Simulation summary

[rSCAN] Pb3 S2 Se2 Sn1 (P4/mmm), (110) slab, 14.9 Å thin film (remark: doubtful: it includes the strain energy of another functional's geometry): surface energy = 0.24 J/m2
[vdW-DF3-opt2] Cu1 Sr2 (C2/m), (010) slab, 4.3 Å thin film (remark: doubtful: it includes the strain energy of another functional's geometry): surface energy = 0.58 J/m2
[hybrid DFT (HSE06)] Cu1 Sc3 Si2 Zn3 (P-62m), (10-10) slab, 5.5 Å thin film (remark: doubtful: it includes the strain energy of another functional's geometry): surface energy = 1.76 J/m2
[SevenNet-0 (machine-learned potential)] Cu2 Hf1 S2 Se1 (C2/m), (001) slab, 13.3 Å thin film: surface energy = 0.30 J/m2